Al₃InGa₂As₆ in P1, #1 by PBE → effective mass of electrons 0.06 m_e
Ta₃CN₂(010) slab in Amm2, #38, 4.6 Å thin film by LDA (remark: doubtful: it includes the strain energy of another functional's geometry) → specific surface energy 3.88 J m-2
GeSi₂C₂Sn(112̄0) slab in P3m1, #156, 7.1 Å thin film by PBE → specific surface energy 0.84 J m-2
WMoTe4 in Cm, sheet, 1 layer by r²SCAN+D3(BJ) → IP 4.93 eV
Co₃S₄ in I4₁/amd, #141, neutral N interstitial defect, Co-rich limit, 28-atom supercell by r2SCAN (remark: doubtful: it includes the strain energy of another functional's geometry) → ΔEf 2.09 eV
NaCu4S3O in P3m1 by PBE → crystallographic density Dx 4.449 g/cc, mean nearest-neighbour (NN) spacing 2.187 Å, lattice constant a 3.782 Å, c-axis length 11.73 Å, average bond length from S to its 4 closest atoms 2.211 Å, average bond length from O to its 4 closest atoms 2.161 Å
HfZr₃N₄ in Pm3̄m, #221 by PBEsol → compression modulus 276 GPa
Na₃Sn(100) slab in I4/mmm, #139, 7.2 Å thin film by PBEsol (remark: doubtful) → density of states within about 0.2 eV of the Fermi energy 0.431 states/eV per atom
K₂TiF₆(101̄0) slab in P3̄m1, #164, 19.8 Å thin film by r2SCAN → E_vac − E_CBM 2.41 eV
Sn₃Si₄Ge in R3, #146 by r2SCAN → crystallographic density Dx 4.823 g/cc, mean nearest-neighbour (NN) spacing 2.490 Å, lattice constant a 10.16 Å, c-axis length 6.248 Å, average bond length from Ge to its 4 closest atoms 2.534 Å, average bond length from Si to its 4 closest atoms 2.539 Å
InGa₃P₂As₂ in Fmm2, #42 by PBE → VRH shear modulus G 39.99 GPa, E_Hill 99.33 GPa, alloy formation enthalpy from the P4̄m2 parent compounds In₂PAs and Ga₂PAs 11.92 meV/atom, ν_VRH 0.242, calculated Vickers hardness (empirical relation) 6.039 GPa, longitudinal wave velocity of the polycrystalline aggregate 4.988 km s⁻¹
CdO(110) slab in Fm3̄m, #225, 10.1 Å thin film by PBE → mean nearest-neighbour (NN) spacing 2.298 Å, slab thickness between the outermost nuclei 8.234 Å, smallest interatomic separation 2.266 Å
W in Im-3m, (110) surface, 8.9 Å film by PET-OMat-S (machine-learned potential) → specific surface energy 3.16 J m-2; vs experiment: W (Im-3m): mean surface energy = 2.9 J/m² (crystal-vapour)
alpha-quartz SiO₂(0001) slab in P3₂21, #154, 5.5 Å thin film by PBEsol → E_vac − E_CBM 4.93 eV; vs experiment: SiO2 (phase not stated): electron affinity = 0.9 eV
Hf₂GeSi₃(100) slab in C2, #5, 8.8 Å thin film by PBEsol → mean nearest-neighbour (NN) spacing 2.603 Å, slab thickness between the outermost nuclei 6.680 Å, smallest interatomic separation 2.550 Å
ZnPtAs₂(112̄0) slab in R3m, #160, 6.0 Å thin film by PBEsol → specific surface energy 0.48 J m-2
Ti₄AgCu(110) slab in P4/mmm, #123, 6.2 Å thin film by PBEsol → mean nearest-neighbour (NN) spacing 2.663 Å, slab thickness between the outermost nuclei 4.012 Å, smallest interatomic separation 2.550 Å
Ba₂CuHgS₄ in P4/mmm, #123, neutral Hg-site vacancy, 32-atom supercell, referenced to the pure elements by PBEsol+D3(BJ) (remark: doubtful: it includes the strain energy of another functional's geometry) → ΔEf 1.55 eV
IrPt3Si4 in Pm, neutral Si-on-Pt antisite (site 3 of 3), 32-atom cell, from the pure elements by PET-MAD-S 1.6 (machine-learned potential) → ΔEf 2.95 eV
Ce₂YO₃ in P3̄m1, #164, Hf dopant on an Y site, 1/4 substitution by PBEsol (remark: doubtful) → density of states within about 0.4 eV of the Fermi energy 1.283 states/eV per atom
Pd in Fm-3m, (110) surface, 9.6 Å film by r2SCAN → E_vac − EF 4.89 eV; vs experiment: work function = 5.07 eV (single crystal, (110) face, recommended from several methods)
Ba₄SiGe₃O₁₂ in P1, #1 by PBEsol → alloy formation enthalpy from the P212121 parent compounds BaGeO₃ and BaSiO₃ 2.363 meV/atom, directionally averaged hole effective mass (harmonic mean) 3.555 m_e
InF₃ in R3̄c, #167, Sn dopant on an In site, 25% Sn-doped by r2SCAN (remark: doubtful) → lattice constant a 5.402 Å, c-axis length 14.67 Å, ΔV/V (per-atom volumes) 4.487 %
SiC(112̄0) slab in P3m1, #156, 4.6 Å thin film by PBE → E_vac − EF 4.83 eV; vs experiment: SiC (phase not stated): work function = 3.5 eV (thermionic emission)
CdIn₂S₄ in Ama2, #40, Ge dopant on an In site (site 1 of 2), 1/8 substitution by r2SCAN → lattice constant a 8.135 Å, b 8.032 Å, c-axis length 11.21 Å, doped-site bond distance d_avg, averaged over the 4 nearest neighbours 2.398 Å, ΔV/V (per-atom volumes) -0.433 %
Ti₂HfCN₂(110) slab in I4/mmm, #139, 8.9 Å thin film by r2SCAN (remark: doubtful: it includes the strain energy of another functional's geometry) → specific surface energy 1.39 J m-2
YNiSi₃ in Cmmm, #65 by r2SCAN → density of states within about 0.2 eV of the Fermi energy 0.247 states/eV per atom
Sn₂GeSi(112̄0) slab in R3m, #160, 4.3 Å slab, dangling bonds saturated with H by RPBE → excess energy per unit surface area vs. the bulk and free H₂ molecules 0.213 J m-2
Hf₄TaC₅ in I4/m, #87 by MACE-MPA-0 (machine-learned potential) → heat of formation -0.98 eV per atom
YScInN₃(112̄0) slab in P3m1, #156, 10.1 Å thin film by PBE → specific surface energy 1.85 J m-2
rhombohedral Sb(0001) slab in R3̄m, #166, 18.4 Å thin film by PBEsol → density of states within about 0.2 eV of the Fermi energy 0.123 states/eV per atom
InGaSe₂ in R3m, #160, 2D form, 2 layers thick by PBE+D3(BJ) → mean nearest-neighbour (NN) spacing 2.573 Å, thickness excluding van der Waals radii 13.30 Å, mean interlayer d-spacing 8.172 Å